Compound  Case  Theory  Remark  Result
cleavage of the Ga–Sb bond by HF in water for the Ga(OH)2(H2O)-SbH2 cluster model of GaSb  with 3 extra explicit water molecules and 1 M etchant, route where the new group first attaches to the metal  ωB97M-V/SMD//B3LYP-D4  this method missed its lab check; includes the metal's uptake of water; the metal may hold too few waters  electronic energy of the reactant complex relative to the separated reactants -72.8 kJ/mol; electronic energy of the first transition state relative to the separated reactants (Ga-F forms, Ga-O breaks and 3 H transfers) -26.9 kJ/mol; electronic energy of the first intermediate relative to the separated reactants (with the bond whole and a new group other than water on the metal) -92.2 kJ/mol; electronic energy of the second transition state relative to the separated reactants (Ga-Sb breaks) 9.7 kJ/mol; electronic energy of the second intermediate relative to the separated reactants (with the bond broken and a new group other than water on the metal) 10.1 kJ/mol; electronic energy of the third transition state relative to the separated reactants (H transfer) 26.8 kJ/mol
the aqueous cleavage of the Ge-O bond of GeH2(GeH3)-OH (a cluster model of germanium) by HF  3 further explicit waters, etchant at 1 mol/L, associative path  ωB97M-V/SMD//B3LYP-D4  this method missed its lab check  electronic energy of the reactant complex relative to the separated reactants -32.9 kJ/mol; electronic energy of the first transition state relative to the separated reactants (Ge-F forms and 4 H transfers) 11.5 kJ/mol; electronic energy of the intermediate relative to the separated reactants (adduct) -48.3 kJ/mol; electronic energy of the product complex relative to the separated reactants -48.4 kJ/mol
the aqueous cleavage of the Si-Si bond of SiHF2-SiH3 (a cluster model of silicon) by HF  3 further explicit waters, etchant at 1 mol/L, associative path  ωB97M-V/SMD//B3LYP-D4  this method missed its lab check  electronic energy of the reactant complex relative to the separated reactants -26.2 kJ/mol; electronic energy of the first transition state relative to the separated reactants (Si-F forms and 2 H transfers) -22.0 kJ/mol; electronic energy of the intermediate relative to the separated reactants (adduct) -45.3 kJ/mol; electronic energy of the second transition state relative to the separated reactants (Si-Si breaks and H transfer) 34.3 kJ/mol; electronic energy of the product complex relative to the separated reactants -156.4 kJ/mol
the aqueous cleavage of the Si-N bond of Si(CH3)(NH2)2-NHSiH3 (a cluster model of SiCN) by H3PO4  3 further explicit waters, etchant at 1 mol/L, associative path  ωB97M-V/SMD//B3LYP-D4  this method missed its lab check  electronic energy of the reactant complex relative to the separated reactants -91.3 kJ/mol; electronic energy of the first transition state relative to the separated reactants (Si-O forms) -77.6 kJ/mol; electronic energy of the first intermediate relative to the separated reactants (adduct) -114.5 kJ/mol; electronic energy of the second transition state relative to the separated reactants (2 H transfers) -90.8 kJ/mol; electronic energy of the second intermediate relative to the separated reactants (adduct) -150.6 kJ/mol; electronic energy of the third transition state relative to the separated reactants (2 H transfers) -85.3 kJ/mol
the aqueous cleavage of the Si-Si bond of SiH(SiH3)2-SiH3 (a cluster model of silicon) by OH⁻  3 further explicit waters, etchant at 1 mol/L, associative path  ωB97M-V/SMD//B3LYP-D4  this method missed its lab check  electronic energy of the reactant complex relative to the separated reactants -20.1 kJ/mol; electronic energy of the first transition state relative to the separated reactants (Si-O forms) -20.6 kJ/mol; electronic energy of the first intermediate relative to the separated reactants (adduct) -32.9 kJ/mol; electronic energy of the second transition state relative to the separated reactants (Si-Si breaks) 1.4 kJ/mol; electronic energy of the second intermediate relative to the separated reactants (with the bond broken and a new group on the center) -12.4 kJ/mol; electronic energy of the third transition state relative to the separated reactants (H transfer) -6.8 kJ/mol
aqueous cleavage of the Hf-O bond of Hf(OH)3-OZr(OH)3 (a cluster model of doped or mixed HfO2) by water  hydrolysis pathway, in pure water, 3 extra water molecules treated explicitly  ωB97M-V/SMD//B3LYP-D4  this method missed its lab check; includes the metal's uptake of water; the metal may hold too few waters; forms with a further bridge, which can be much lower, were left out  electronic energy of the reactant complex relative to the separated reactants -142.9 kJ/mol; electronic energy of the transition state relative to the separated reactants (Hf-O breaks) -87.7 kJ/mol; electronic energy of the product complex relative to the separated reactants -88.9 kJ/mol
zinc–oxygen bond breaking in Zn(OH)(H2O)2–OZn(OH)(H2O)2 on reaction with H3PO4 in water (cluster model of an oxide of indium, gallium, zinc or tin, for example IGZO or ITO)  with 3 extra explicit water molecules and 1 M etchant, route where the new group first attaches to the metal  ωB97M-V/SMD//B3LYP-D4  this method missed its lab check; includes the metal's uptake of water; the metal may hold too few waters; forms with a further bridge, which can be much lower, were left out  electronic energy of the reactant complex relative to the separated reactants -146.7 kJ/mol; electronic energy of the first transition state relative to the separated reactants (Zn-O forms) -149.0 kJ/mol; electronic energy of the intermediate relative to the separated reactants (with the bond whole and a new group other than water on the metal) -174.2 kJ/mol; electronic energy of the second transition state relative to the separated reactants (Zn-O breaks) -131.9 kJ/mol; electronic energy of the product complex relative to the separated reactants -151.5 kJ/mol
Si-H scission by F⁻ (aq., SiH(SiH3)2-H cluster for Si)  1 further explicit water, etchant at 1 mol/L, associative path  ωB97M-V/SMD//B3LYP-D4  this method missed its lab check; with so few waters the separated reactants lie too high, so the etchant seems too reactive  electronic energy of the reactant complex relative to the separated reactants -24.6 kJ/mol; electronic energy of the first transition state relative to the separated reactants (Si-F forms) -17.5 kJ/mol; electronic energy of the intermediate relative to the separated reactants (adduct) -28.9 kJ/mol; electronic energy of the second transition state relative to the separated reactants (Si-H breaks and H transfer) 58.2 kJ/mol; electronic energy of the product complex relative to the separated reactants -67.1 kJ/mol